We ran PBEsol+DMFT on the (0 0 1) tetragonal AlMnSi surface [P4/nmm, no. 129] (5.7 Å thick film) and found that its maximum PM-phase persistent d-shell moment is 1.671 Bohr magnetons and its maximum instantaneous local moment of a d shell is 2.422 Bohr magnetons.
We ran HSE06 on a neutral Sb-on-In antisite in In2Ga2Al3Sb7 [Imm2] (28-atom cell) and found that its mean radial shift ⟨Δr⟩ of the defect's first neighbours (negative if inward) is 0.144 Å and its maximum atomic displacement in the host lattice is 0.226 Å.
When the (1 0 0) tetragonal Ru2ZrSi2 surface [I4/mmm, no. 139] (8.1 Å thick film) is calculated with HSE06, the theoretical bandgap energy is 0.00 eV.
We ran r2SCAN+SOC on the (1 0 0) orthorhombic GaSc surface [Cmcm, no. 63] (4.0 Å thick film) and found that its γ_surf is 1.63 J m-2.
We ran LDA on a gold atom occupying a nickel lattice site (Au_Ni) (next to 4 Ni, 4 Pd and 4 Pt) in orthorhombic Ni4Pd2PtFe [Pmmm, no. 47] (substitution level 1/16) and found that its density of electronic states g(E) within roughly 0.4 eV on either side of the Fermi level is 1.209 states/eV per atom, its spin polarisation in the vicinity of the Fermi level is -40.15 %, its net magnetic moment of the simulation cell (spin only) is 24.49 Bohr magnetons and its largest single-site spin moment (m_max) is 2.988 Bohr magnetons.
We ran HSE06 on a neutral Cl vacancy (next to 6 Cs) in Cs3MnCl5 [I4/mcm] (36-atom cell, from the pure elements) (remark: doubtful: it includes the strain energy of another functional's geometry) and found that its defect formation energy is 4.52 eV.
We ran PBEsol on the (100) surface of Sr2ZnPAs [P21/m] (7.0 Å film) and found that its VBM depth below vacuum is 3.17 eV.
We ran r2SCAN on monoclinic NiFe2Pt2Si2 [Cm, no. 8] and found that its polycrystalline longitudinal elastic wave velocity vl is 4.935 km s⁻¹, its polycrystalline shear wave velocity is 2.324 km s⁻¹ and its Debye temperature from elastic constants is 332.2 K.
When a neutral sulfur-on-tin antisite defect (S_Sn) (site 3 of 3) in trigonal Sn3HfS6Se2 [P3m1, no. 156] (36 atoms/cell) is calculated with r2SCAN+D3(BJ), the mean radial shift ⟨Δr⟩ of the defect's first neighbours (negative if inward) is -0.092 Å and the maximum atomic displacement in the host lattice is 0.098 Å.
We ran HSE06 on a neutral fluorine-site vacancy (V_F) in rhombohedral MoNa3O3F3 [R3, no. 146] (30 atoms/cell) (remark: doubtful: the result may have an error that comes from the set-up or the analysis) and found that its largest single-site spin moment (m_max) is 0.382 Bohr magnetons.
When the (1 1 0) tetragonal Ru4NbY3 surface [P4/mmm, no. 123] (11.6 Å thick film) is calculated with PBEsol, the γ_surf is 1.77 J m-2.
When a neutral barium-site vacancy (V_Ba) (next to 8 Ba, 3 Ge and 4 Sn) in monoclinic ordered BaSn0.5Ge0.5 [P21/m, no. 11] (32 atoms/cell) is calculated with HSE06, the density of electronic states g(E) within roughly 0.4 eV on either side of the Fermi level is 0.237 states/eV per atom.